DFT results

Q: What does r²SCAN give for FeC4N6 [P42/mnm]?
A: The stiffness matrix element C33 is 269.0 GPa, the stiffness matrix element C44 is 20.74 GPa and the Hill-averaged Poisson ratio is 0.387.